Calculated properties

With ωB97M-V//ωB97X-D3(BJ), we obtain for the O⁻ + WCl⁺ ion-pair channel of gas-phase WOCl under electron impact (remark: not checked against measurements) a thermochemical threshold energy at 0 K of 13.89 eV.
With harmonic transition-state theory on optB88-vdW//rev-vdW-DF2, we obtain for O–P bond cleavage in adsorbed PO, leaving O* and P*, on RuAl(100) with Al termination (remark: the same calculation in rev-vdW-DF2 missed its lab check on barriers) a log10 of the forward rate constant in s⁻¹ (200 °C) of 9.3, a log10 of the forward rate constant in s⁻¹ (300 °C) of 10.0, a log10 of the forward rate constant in s⁻¹ (400 °C) of 10.4 and a log10 of the backward rate constant in s⁻¹ (300 °C, per site at unit coverages) of 1.7.
Calculations on an O atom (bonded to 1 In and 2 Zn; 3.50 Å from the defect) at an O vacancy holding one H (charge -1; as H on metal; the missing O was bonded to 2 In and 1 Ga; nearest metals In at 1.4 Å, In at 2.1 Å, Ga at 2.7 Å, Ga at 3.2 Å and Zn at 3.2 Å) in low-density amorphous InGaZnO4 (5.53 g/cm³) with r²SCAN (remark: such values missed their lab check; a learned potential made the glass; it may ionize in a larger cell; metals trap two of the electrons, and in HSE06 such forms are almost never as stable as charge +1) yield a quadrupole coupling C_Q of ¹⁷O of 4.50 MHz and a field-gradient asymmetry η of 0.53.
Calculations on an ordered monolayer of the phosphonic acid C12H27O3P (R-PO(OH)2 → RPO3H* + H*, R = dodecyl, H* on a surface anion) on bare anatase TiO2(101) slab with r²SCAN+rVV10 on rev-vdW-DF2 geometries (remark: this kind of calculation missed its lab check; at one density or more, protons moved, so the layer isn't quite the equation's product) yield a packing density with the lowest energy per molecule (out of 2.58, 3.45 and 5.17) of 2.58 molecules/nm².
With r²SCAN+rVV10, we obtain for AlN (wurtzite), Ca content 8.33% and Ti content 8.33% of cation sites ((0001)-oriented film at +2% biaxial strain, single Al40Ca4Ti4N48 special quasirandom structure) an effective coordination number of Al of 3.9, a mean bond length of Al of 1.912 Å, an effective coordination number of Ca of 4.1, a mean bond length of Ca of 2.265 Å, an effective coordination number of Ti of 4.0 and a mean bond length of Ti of 1.952 Å.
With r²SCAN+rVV10//rev-vdW-DF2, we obtain for PH3 adsorbed on Cu(111) (remark: the same calculation in rev-vdW-DF2 missed its lab check) an adsorption energy (negative if bound) of -1.00 eV.
Calculations on the first transition state in the aqueous cleavage of the Si-N bond of Si(OSi(OH)3)(OH)2-NHSiH3 (a cluster model of nitride with silica on it) by water (helped by H3PO4) (3 further explicit waters, etchant at 1 mol/L, associative path; at this point: Si-O forms) with B3LYP-D4/C-PCM yield a Si-N distance (bond to the leaving group) of 1.860 Å, a magnitude of the imaginary frequency of 122 cm-1, a Si-O distance (forming bond) of 2.425 Å and an angle between the forming bond and the bond to the leaving group of 177 degrees.
With PBE0-D3(BJ)//ωB97X-D3(BJ), we obtain for gaseous Mo(O)EtCl (name: chloro(ethyl)oxomolybdenum) (remark: a ground state's spin is unsure) an electronic energy of the triplet relative to the singlet of -0.09 eV.
With ωB97M-V/C-PCM//B3LYP-D4, we obtain for the aqueous cleavage of the Zn-O bond of Zn(OH)(H2O)2-OIn(OH)2(H2O) (a cluster model of an oxide of In, Ga, Zn or Sn, such as IGZO or ITO) by oxalic acid (microsolvated by 3 extra waters, 1 mol/L etchant, metal binds the entering ligand first) (remark: this method missed its lab check; includes the metal's uptake of water; the metal may hold too few waters; forms with a further bridge, which can be much lower, were left out) a Gibbs energy of the reactant complex relative to the separated reactants (25 °C) of -38.6 kJ/mol, a Gibbs energy of the first transition state relative to the separated reactants (Zn-O forms, 25 °C) of -38.4 kJ/mol, a Gibbs energy of the first intermediate relative to the separated reactants (with the bond whole and a new group other than water on the metal, 25 °C) of -65.1 kJ/mol, a Gibbs energy of the second intermediate relative to the separated reactants (with the bond whole and a new group other than water on the metal, 25 °C) of -103.3 kJ/mol and a Gibbs energy of the product complex relative to the separated reactants (25 °C) of -55.3 kJ/mol.
With CCSD(T)//PBE0-D3(BJ), we obtain for the gas-phase reaction CrCl3 → CrCl2 + Cl (remark: a large T1 diagnostic) a bond dissociation enthalpy at 298 K of 281.4 kJ/mol.
With CCSD(T)//ωB97X-D3(BJ), we obtain for cleavage of the HSCH2CH2S–H bond in gas-phase HSCH2CH2SH (parent molecule: 1,2-ethanedithiol) (remark: not checked against measurements) a bond dissociation energy at 0 K of 3.69 eV.
Calculations on hydrogen interstitial defect in a-In-Ga-O, In/Ga = 1/1 (no. of sampled sites that can trap electrons: 32, Fermi level position: CBM) with DD-PBE0 (remark: a learned potential made the glass) yield a share of sites whose stable charge is +1 of 94 % and a share of sites whose stable charge is -1 of 6 %.
Calculations on O_i in a-In2O3 (at a site where it rests at charge 0 as a peroxide ion, with O bonded to In at 2.13 Å, and O bonded to In at 2.11 Å, In at 2.17 Å, Fermi level at the conduction band minimum, against ½O2) with HSE06 (relaxed in HSE06) (remark: a learned potential made the glass; not checked against measurements, and a related check on crystals missed; one site in one model) yield a formation energy (charge 0) of 0.86 eV.
Calculations on a neutral He atom interacting with a neutral Ge atom in vacuum (ΔE = E_pair − ΣE_atom, lowest electronic state identified) with scalar-relativistic ωB97M-V (remark: not checked against measurements) yield an interaction energy (2.2 Å apart) of 0.091 eV and an interaction energy (2.4 Å apart) of 0.027 eV.
With PBEsol on HSE06 geometries, we obtain for a substitutional Cu impurity at the Zr site in baddeleyite (ZrO2) (charge +2, spin 3/2, about C1 symmetry, nucleus: O with 2 Zr at 2.08 to 2.11 Å and 1 O at 2.28 Å, 2.73 Å from the atom with the most spin) (remark: a lower, rearranged state exists; the ground state is unsure) an isotropic ¹⁷O hyperfine coupling a of -8.99 MHz, an axial ¹⁷O hyperfine coupling b (A∥ = a + 2b) of -29.3 MHz, a quadrupole coupling eQVzz/h of ¹⁷O of -8.58 MHz and a net spin on the atom (in its Voronoi cell) of 0.621 electrons.
With PBE0-D3(BJ)//ωB97X-D3(BJ), we obtain for electron-impact dissociative attachment of FNO gas forming NF and O⁻ (remark: not checked against measurements) a thermochemical threshold energy at 0 K of 4.24 eV.
Calculations on single Ta atom on free-standing ML 1T-SnS2 with a top-bottom S vacancy pair at the shortest possible separation with r²SCAN+rVV10 (remark: this method missed its lab check; a lower state that displaces an atom of the sheet isn't counted) yield a binding energy (at its deepest site, against the free atom, positive if bound) of 7.88 eV, an energy relative to bulk Ta (at its deepest site) of 0.43 eV and an energy relative to an adatom on the pristine sheet (at its deepest site) of -0.82 eV.
With scalar-relativistic r²SCAN, we obtain for a neutral N atom interacting with a neutral Ca atom in vacuum (lowest-energy state found, zero impact parameter, as a function of c.m. collision energy) (remark: not checked against measurements; the basis may hold a barely bound electron too tightly) a distance of closest approach (at 300 eV) of 0.544 Å.
With RPBE//r²SCAN+rVV10, we obtain for the etch step (*Si)3Si• + IF5(g) → (*Si)3SiF + IF4(g) (the dangling bond taking F from IF5) on Si(111), with one F on each top Si atom (1.15 nm² cell) (remark: r2SCAN+rVV10 missed its lab check on barriers; semilocal DFT tends to lower or remove radicals' barriers) an activation barrier (from the adsorbed state) of -0.02 eV, a transition-state energy (relative to the separated reactants) of 0.16 eV, a reverse barrier (from the adsorbed products) of 1.53 eV and an overall barrier (largest rise from any state to a later one, desorption included) of 0.18 eV.
With r²SCAN+rVV10 on rescaled r²SCAN geometries, we obtain for F trapped at a vacancy of O in IrO2 (space group P42/mnm) (F next to 3 Ir and 1 O, including the vacancy's formation, F taken from HF with release of H2, removed O referred to the pure element) (remark: not checked against measurements) a solution energy (without zero-point energy) of 2.92 eV and a solution energy (with zero-point energy from r2SCAN) of 2.88 eV.
Calculations on the reaction Al(CH3CH(CH2)CH3)3* + TiCpCl3* → Al(CH3CH(CH2)CH3)3Cl* + TiCpCl2* on Al-terminated γ-TiAl(110) with rev-vdW-DF2 (remark: this method missed its lab check; the program warned about an electronic state; a lower minimum lies just before the saddle; only an estimate, as no saddle converged) yield an activation barrier from the separately adsorbed reactants of 0.31 eV.
With rev-vdW-DF2, we obtain for the dissociation of SiH2N(C(CH3)(NCH3))(CH3)* into SiHN(C(CH3)(NCH3))(CH3)* and H* on Ru(0001) (remark: this method missed its lab check) an activation barrier from the adsorbed reactant of 0.03 eV.
Calculations on the gas-phase oxidative addition of H2 to Pt(PF3)3 to form PtH2(PF3)3 with ωB97X-D3(BJ) yield a Hirshfeld charge on the Pt in the first reactant of -0.03 e, a H-H distance (reacting bond in the second reactant) of 0.76 Å and a H-H Mayer bond order (reacting bond in the second reactant) of 1.00.
Calculations on a substitutional Zr impurity at the Si site in α-quartz SiO2 (space group P3221) (charge -1, spin 1/2, about C2 symmetry, nucleus: O with 1 Si at 1.58 Å and 1 Zr at 2.02 Å, 2.02 Å from the atom with the most spin, mean of 2 alike) with DD-PBE0 on HSE06 geometries (remark: a lower, rearranged state exists) yield an isotropic ¹⁷O hyperfine coupling a of 1.23 MHz, an axial ¹⁷O hyperfine coupling b (A∥ = a + 2b) of -4.02 MHz, a quadrupole coupling eQVzz/h of ¹⁷O of -2.67 MHz and a net spin on the atom (in its Voronoi cell) of 0.047 electrons.
With PBEsol + transition-state theory with r²SCAN vibrations, we obtain for Ni2Al3 (space group P-3m1) (0.2 atomic percent excess aluminum) (remark: the same calculation in r2SCAN missed its lab check on diffusion in compounds; leaves out a mechanism that could be faster; a lower path may exist) a Arrhenius activation energy at 300 °C of the net-transport (not tracer) diffusivity of whole formula units (in the basal plane) of 2.88 eV, a log10 of the net-transport (not tracer) diffusivity of whole formula units in cm²/s at 100 °C (in the basal plane) of -41.5, a log10 of the net-transport (not tracer) diffusivity of whole formula units in cm²/s at 300 °C (in the basal plane) of -28.2 and a log10 of the net-transport (not tracer) diffusivity of whole formula units in cm²/s at 400 °C (in the basal plane) of -24.4.
Calculations on a complex of a missing O atom and a substitutional Ga impurity at the Hf site in HfZrO4 (space group Pc) (polar orthorhombic phase, Hf and Zr in alternate (001) planes, charge -1, on the O site with 2 Hf at 2.04 to 2.14 Å and 1 Zr at 2.17 Å, atom: O with 1 Ga at 2.14 Å, 2 Zr at 2.17 to 2.22 Å and 1 Hf at 2.23 Å, 2.1 Å from the defect) with r²SCAN ΔSCF (remark: such values missed their lab check) yield a core-level O 1s binding-energy shift (relative to the same site in the perfect crystal) of -0.53 eV, a core-level O 1s binding-energy shift (relative to the mean over O's sites in the perfect crystal) of -0.31 eV, an initial-state part of the O 1s shift (relative to the same site in the perfect crystal) of -0.26 eV and a final-state (screening) part of the O 1s shift (relative to the same site in the perfect crystal) of -0.27 eV.
Calculations on a neutral Co atom interacting with a neutral Kr atom in vacuum (lowest state identified, spin-unrestricted SCF) with scalar-relativistic r²SCAN yield an expectation value of S² (2 Å apart) of 3.76, an expectation value of S² (2.2 Å apart) of 3.76, an expectation value of S² (2.4 Å apart) of 3.76, an expectation value of S² (2.6 Å apart) of 3.76 and an expectation value of S² (2.8 Å apart) of 3.76.
With r²SCAN ΔSCF on r²SCAN+rVV10 geometries, we obtain for a C atom (in C6H19HfN4; bonded to 3 H and N; one of 2 alike) of the adsorbed product of the step N-Hf(NEtMe)3* + N2H4 → N-Hf(NEtMe)2(NHNH2)* + HNEtMe (earlier: Hf(NEtMe)4 binds at N-H and loses NEtMe as HNEtMe) on β-Si3N4(0001) with 6.0 NH2 and 6.0 NH per nm² (coverage 0.67 per nm²) (remark: not checked against measurements; the product may have lower forms) a core-level C 1s binding-energy shift (relative to C bonded to 3 H and N in gaseous Hf(NEtMe)4) of -1.37 eV, an initial-state part of the C 1s shift (relative to C bonded to 3 H and N in gaseous Hf(NEtMe)4) of -0.72 eV and a final-state (screening) part of the C 1s shift (relative to C bonded to 3 H and N in gaseous Hf(NEtMe)4) of -0.65 eV.
With GGA-PBEsol, we obtain for N at the coincidence interface of Rh(111) with cubic (3C) SiC(111) terminated by Si (1 solute per 0.75 nm², 4:3 surface unit cell match, twist angle 30°, SiC strain 0.7% and 0.7%) (remark: the same calculation in r2SCAN missed its lab check; an idealized interface, with no sites tried inside the SiC; the conductor would break within itself first; includes a transfer of charge that parted faces wouldn't have) a Rice-Wang change in the work of separation per solute atom (negative if embrittling) (solute on the SiC fracture surface) of -2.30 eV.
With RPBE//rev-vdW-DF2, we obtain for CH2CN* on Al/Co-terminated CoAl(110) (remark: the same calculation in rev-vdW-DF2 missed its lab check) a formation energy (against CH4(g), NH3(g) and H2(g)) of 3.38 eV.
Calculations on the reaction CH3NH* → CH3N* + H* on Si-terminated MnP-type RhSi(011) (axes b < a < c) with RPBE//rev-vdW-DF2 (remark: not checked against measurements) yield a reaction energy (each species adsorbed separately) of 1.28 eV.
Calculations on the reaction Mo(PhEt)2* + O* → Mo(PhEt)* + cyclo[C(CH2CH3)(O)CHCHCHCHCH]* on Mo(110) precovered with 4.6 O per nm² (1.75 nm² cell, PhEt: ethylbenzene) with harmonic transition-state theory on r²SCAN+rVV10//rev-vdW-DF2 (remark: the same calculation in rev-vdW-DF2 missed its lab check on clean surfaces' barriers; only an estimate, as no saddle converged; may be too fast, as any rise to the separated fragments isn't counted) yield a log10 of the forward rate constant in s⁻¹ (200 °C, per site at unit coverages) of -0.5, a log10 of the forward rate constant in s⁻¹ (300 °C, per site at unit coverages) of 1.8 and a log10 of the forward rate constant in s⁻¹ (400 °C, per site at unit coverages) of 3.4.